Simulation summary

Crystal	Case	Theory	Remark	Result
β-Si<sub>3</sub>N<sub>4</sub>(0001) slab with 6.0 NH<sub>2</sub> and 6.0 NH surface sites per nm²	reaction N-Zr(NMe2)3* + NH3 + NH3 → N-Zr(NH2)(NMe2)2* + HNMe2 + NH3 (co-reactant's ligand exchange; following N-H* + Zr(NMe2)4 → N-Zr(NMe2)3* + HNMe2; the grafted Zr is bonded to one NH and one NH2 of the surface), 1.50 nm² cell	transition-state theory on RPBE//r²SCAN+rVV10	r2SCAN+rVV10 missed its lab check on barriers	log10 of the rate constant of crossing the barrier in s⁻¹ (from the adsorbed state, 100 °C) -1.1
hydroxylated α-Al<sub>2</sub>O<sub>3</sub> (0001) with a bridging OH density of 15.3 nm⁻²	reaction O-H* + O-Al(OH)2* → (O)2Al(OH)* + H2O (condensation; following O-H* + AlMe3 → O-AlMe2* + CH4 and then O-AlMe2* + H2O → O-AlMe(OH)* + CH4 and then O-AlMe(OH)* + H2O → O-Al(OH)2* + CH4; the grafted Al is bonded to one O and one OH of the surface), 1.37 nm² cell	transition-state theory on HSE06-D3(BJ)//r²SCAN+rVV10	not checked against measurements; the products lie above the transition state	log10 of the rate constant of crossing the barrier in s⁻¹ (100 °C) 3.3; log10 of the rate constant of crossing the barrier in s⁻¹ (200 °C) 5.2; log10 of the rate constant of crossing the barrier in s⁻¹ (300 °C) 6.5; log10 of the rate constant of crossing the barrier in s⁻¹ (400 °C) 7.4